{"formula": "Ba-Cu compound Ba2Cu", "sg": "I4/mmm", "xc": "HISS", "cell volume per atom [A^3/atom]": 42.3}